Simulation summary

GGA-PBEsol run on Ba1 Ga1 Pd1 in P213 (remark: without LO-TO splitting) finished: highest-frequency Γ mode without LO–TO splitting = 218 cm⁻¹
PET-MAD-S 1.6 (machine-learned potential) run on Cd2 Hg1 S2 Se1 in Imm2 (remark: without LO-TO splitting) finished: highest-frequency Γ mode without LO–TO splitting = 268 cm⁻¹
MACE-MPA-0 (machine-learned potential) run on Ga1 Mn2 Mo1 in Fm-3m (remark: without LO-TO splitting) finished: highest-frequency Γ mode without LO–TO splitting = 252 cm⁻¹
PET-OMAD-S (machine-learned potential) run on Bi3 Sc1 Se6 in P21/m (remark: without LO-TO splitting) finished: highest-frequency Γ mode without LO–TO splitting = 212 cm⁻¹
MACE-MPA-0 (machine-learned potential) run on Ru5 Si4 Ti1 in P4/mmm (remark: without LO-TO splitting) finished: highest-frequency Γ mode without LO–TO splitting = 403 cm⁻¹
GGA-PBEsol run on ordered Mg0.25Hg0.75S0.75Se0.25 in R3m (remark: without LO-TO splitting) finished: highest-frequency Γ mode without LO–TO splitting = 338 cm⁻¹
GGA-PBEsol run on Co1 Fe5 Mn2 in I4mm (remark: without LO-TO splitting) finished: highest-frequency Γ mode without LO–TO splitting = 312 cm⁻¹
GGA-PBEsol run on Ca6 Ge1 Pd2 in P-62m (remark: without LO-TO splitting) finished: highest-frequency Γ mode without LO–TO splitting = 233 cm⁻¹
EAM (force field) run on Ag3 Zr2 in I4/mmm (remark: doubtful: it relaxed to a cell whose proportions differ from the given one's by over 8%; without LO-TO splitting) finished: highest-frequency Γ mode without LO–TO splitting = 192 cm⁻¹
MACE-MPA-0 (machine-learned potential) run on Ru3Rh3Co in R3m (remark: without LO-TO splitting) finished: highest-frequency Γ mode without LO–TO splitting = 249 cm⁻¹
PET-MAD-S 1.6 (machine-learned potential) run on ordered Mg0.2Zn0.8S0.8Te0.2 in R3m (remark: without LO-TO splitting) finished: highest-frequency Γ mode without LO–TO splitting = 385 cm⁻¹
GGA-PBEsol run on Mg1 Sc4 Y1 in P4/mmm (remark: without LO-TO splitting) finished: highest-frequency Γ mode without LO–TO splitting = 240 cm⁻¹